Simulation summary

PBEsol on rescaled r2SCAN geometries run on Ta (P4_2/mnm, tetragonal), H bound to a monovacancy, lowest-energy Ta site, H coordinated by 4 Ta finished: ZPE-uncorrected E_bind(H_i–vacancy) with attraction taken as positive = 0.23 eV, trapping energy of interstitial hydrogen at the vacancy (positive if trapping is favourable, including r2SCAN zero-point energy) = 0.29 eV
r²SCAN run on Ta4N5 (I4/m, tetragonal), H bound to the Ta vacancy, nearest neighbors of H: 1 N (remark: not checked against measurements) finished: ZPE-uncorrected E_bind(H_i–vacancy) with attraction taken as positive = 1.16 eV, E_bind(H_i–vacancy) incl. ZPE (attraction positive) = 1.16 eV
r²SCAN run on WSi2 (I4/mmm, tetragonal), H bound to the W vacancy, nearest neighbors of H: 1 Si (remark: not checked against measurements) finished: ZPE-uncorrected E_bind(H_i–vacancy) with attraction taken as positive = 0.77 eV, E_bind(H_i–vacancy) incl. ZPE (attraction positive) = 0.80 eV